Computed values

Q: What does LDA give for SnHgS$_{2}$ (P6$_{3}$mc) (remark: without LO-TO splitting)?
A: The highest phonon wavenumber at q = 0 (without LO–TO splitting) is 338 cm-1.

Q: What does optB86b-vdW give for SbN9 (R-3)?
A: The theoretical E$_{gap}$ is 2.8 eV.

Q: What does PBEsol give for InCdCo$_{4}$Ge$_{4}$ (C2/m)?
A: The volume is 15 Å³ per atom.

Q: What does HSE06 give for LiGaO2 (R-3m)?
A: The formation enthalpy is -1.9 eV/atom.

Task: estimate the PET-OMat-S (machine-learned potential) result for Ta$_{4}$CP$_{2}$N (P$\bar{3}$m1).
Answer: C44 165.6 GPa, VRH Poisson's ratio 0.296, v$_{L}$ (polycrystal) 5.334 km/s, aggregate shear-wave velocity V$_{S}$ 2.869 km/s and Debye temperature from elastic constants 400.4 K

Task: estimate the PBEsol result for GaAuNi$_{2}$ (Fm$\bar{3}$m) (remark: without LO-TO splitting).
Answer: highest phonon wavenumber at q = 0 (without LO–TO splitting) 216 cm-1

Q: What does LC-ωPBE+SOC give for BeGeN2 (I-42d)?
A: The volume is 9 Å³ per atom.

Q: What does SCAN+rVV10 give for PtSrH$_{2}$ (R$\bar{3}$m)?
A: The harmonic average of the effective mass of holes over crystal directions is 0.508 m_0.

Q: What does SOGGA11 give for Al$_{2}$Cu$_{4}$HfY (P$\bar{6}$m2)?
A: The formation enthalpy is -0.4 eV/atom.

Task: estimate the PET-MAD-S 1.6 (machine-learned potential) result for CdNaRb$_{2}$F$_{6}$ (Fm$\bar{3}$m).
Answer: bulk modulus K 39 GPa

Q: What does PBEsol give for Sc3InGaN5 (R3m)?
A: The m$_{e}$* is 0.52 m_0.

Q: What does SevenNet-0 (machine-learned potential) give for IrMn$_{3}$Hf$_{2}$ (R$\bar{3}$m) (biaxial ε$_{∥}$ = -3%, (11$\bar{2}$0) plane) (remark: not the ground state; doubtful: it relaxed to a cell whose proportions differ from the given one's by over 8%)?
A: The volume is 14 Å³ per atom.

Q: What does PBEsol give for Ga2CS (I-42d) (-3.6% biaxial strain in the (100) plane)?
A: The elastic strain energy is 24.80 meV atom⁻¹ and the average in-plane stress (tensile positive) is -7.387 GPa.

Task: estimate the PBEsol result for La6InSn3 (Pmm2) (remark: without LO-TO splitting).
Answer: highest phonon wavenumber at q = 0 (without LO–TO splitting) 156 cm-1

Task: estimate the PET-OMat-S (machine-learned potential) result for Sn$_{2}$Au (Pnnm) (biaxial ε$_{∥}$ = +1.5%, (010) plane) (remark: doubtful: it relaxed to a cell whose proportions differ from the given one's by over 8%; without LO-TO splitting).
Answer: highest phonon wavenumber at q = 0 (without LO–TO splitting) 142 cm-1

Task: estimate the HSE06 result for TiSiO$_{4}$ (Cmmm) (fixed SnSiO$_{4}$ cell).
Answer: theoretical lowest direct band-gap energy E$_{dir}$ 2.563 eV